Computed values

crystal & symmetry & case & theory & remark & result \\
\hline
Zr$_{2}$InC MAX phase & P6$_{3}$/mmc & neutral In-site vacancy, 32 atoms/cell & PBEsol & - & density of states N(E) averaged over approximately E$_{F}$ ± 0.4 eV 0.423 states/eV per atom \\
niobium titanium carbide (NbTi$_{3}$C$_{4}$) & Pmmm & B on the C site (site 2 of 3), with 25% boron & RPBE & - & density of states N(E) averaged over approximately E$_{F}$ ± 0.4 eV 0.187 states/eV per atom \\
SnWS2TeSe & P3m1 & neutral Te-on-Se antisite, 24-atom cell & rev-vdW-DF2 & - & density of states N(E) averaged over approximately E$_{F}$ ± 0.4 eV 0.311 states/eV per atom \\
ordered Hf$_{0.25}$Zr$_{0.25}$Ti$_{0.5}$N & Pmmm & neutral N-site vacancy (next to 2 Hf and 4 Ti), 32 atoms/cell & PBEsol & - & density of states N(E) averaged over approximately E$_{F}$ ± 0.4 eV 0.391 states/eV per atom \\
zirconium titanium molybdenum silicide (Zr$_{2}$TiMoSi$_{8}$) & P2 & - & AM05 & - & density of states N(E) averaged over approximately E$_{F}$ ± 0.4 eV 0.313 states/eV per atom \\
intermetallic Pt$_{4}$Pd & C2/m & - & PBEsol & doubtful & density of states N(E) averaged over approximately E$_{F}$ ± 0.4 eV 1.574 states/eV per atom \\
ruthenium iridium oxide (RuIrO$_{4}$) & Cmmm & - & LDA & - & density of states N(E) averaged over approximately E$_{F}$ ± 0.4 eV 0.499 states/eV per atom \\
bcc Li & - & neutral C at an interstitial site, 54 atoms/cell & WC & - & density of states N(E) averaged over approximately E$_{F}$ ± 0.4 eV 0.462 states/eV per atom \\
intermetallic Fe$_{2}$Co$_{3}$Ni$_{3}$ & P4mm & - & LAK & - & density of states N(E) averaged over approximately E$_{F}$ ± 0.4 eV 0.575 states/eV per atom; spin polarisation in the vicinity of the Fermi level -59.62 %; largest single-site spin moment (m$_{max}$) 3.056 Bohr magnetons \\
hafnium titanium nitride (HfTi$_{2}$N$_{3}$) & P2/m & - & PBE & - & density of states N(E) averaged over approximately E$_{F}$ ± 0.4 eV 0.418 states/eV per atom; Hill shear modulus 170.2 GPa; Hill Young's modulus E$_{H}$ 419.9 GPa; Poisson's ratio from the Hill-averaged bulk and shear moduli 0.233 \\
intermetallic WAl$_{4}$ & P1 & neutral W antisite on the Al site (site 6 of 7), 30 atoms/cell & PBEsol & doubtful: it relaxed to a cell whose proportions differ from the given one's by over 8% & density of states N(E) averaged over approximately E$_{F}$ ± 0.4 eV 0.317 states/eV per atom \\
C15 TaCo$_{2}$ & - & Pt on the Co site, site fraction 1/16 & PBE & - & density of states N(E) averaged over approximately E$_{F}$ ± 0.4 eV 1.413 states/eV per atom; spin polarisation in the vicinity of the Fermi level -14.14 %; largest single-site spin moment (m$_{max}$) 0.407 Bohr magnetons \\
iron gallium sulfide (FeGa$_{2}$S$_{4}$) & - & isolated sheet & PBEsol & - & density of states N(E) averaged over approximately E$_{F}$ ± 0.4 eV 0.552 states/eV per atom; spin polarisation in the vicinity of the Fermi level -50.67 %; largest single-site spin moment (m$_{max}$) 3.072 Bohr magnetons \\
cobalt nickel cadmium antimonide (CoNiCd$_{2}$Sb$_{8}$) & P$\bar{1}$ & - & PBEsol & - & density of states N(E) averaged over approximately E$_{F}$ ± 0.4 eV 0.612 states/eV per atom \\
titanium tantalum silicide (TiTaSi$_{4}$) & C2/m & - & r2SCAN & - & density of states N(E) averaged over approximately E$_{F}$ ± 0.4 eV 0.377 states/eV per atom \\
hafnium zirconium titanium nitride (HfZrTiN$_{3}$) & P3m1 & neutral N-site vacancy (next to 3 Hf and 3 Zr), 24 atoms/cell & PBEsol & - & density of states N(E) averaged over approximately E$_{F}$ ± 0.4 eV 0.384 states/eV per atom \\
Ti3VC2N2 & C2/m & - & PBE & - & density of states N(E) averaged over approximately E$_{F}$ ± 0.4 eV 0.411 states/eV per atom \\
intermetallic IrPt & R$\bar{3}$m & neutral Pt antisite on the Ir site, 32 atoms/cell & r2SCAN & - & density of states N(E) averaged over approximately E$_{F}$ ± 0.4 eV 1.262 states/eV per atom \\
2H-TaS$_{2}$ & - & Cl on the S site, with 6.25% chlorine & PBE+D3(BJ) & - & density of states N(E) averaged over approximately E$_{F}$ ± 0.4 eV 0.527 states/eV per atom \\
AgCuIn4 & I422 & Ge substituting for In, 25% Ge & LDA & - & density of states N(E) averaged over approximately E$_{F}$ ± 0.4 eV 0.322 states/eV per atom \\
barium molybdenum oxide (BaMoO$_{3}$) & Cmmm & (110) biaxial strain ε$_{∥}$ = +2%, ordered-cell indexing & PBEsol & - & density of states N(E) averaged over approximately E$_{F}$ ± 0.4 eV 0.392 states/eV per atom \\
intermetallic NaAg$_{2}$ & P6/mmm & In on the Ag site, site fraction 1/18 & optB86b-vdW & - & density of states N(E) averaged over approximately E$_{F}$ ± 0.4 eV 0.270 states/eV per atom \\
ordered Hf$_{0.5}$Zr$_{0.25}$Ti$_{0.25}$N & P$\bar{1}$ & S on the N site (next to 3 Hf, 1 Ti and 2 Zr), site fraction 1/16 & PBEsol & - & density of states N(E) averaged over approximately E$_{F}$ ± 0.4 eV 0.371 states/eV per atom \\
ZrTa7C8 & P2/m & - & r2SCAN & - & density of states N(E) averaged over approximately E$_{F}$ ± 0.4 eV 0.301 states/eV per atom \\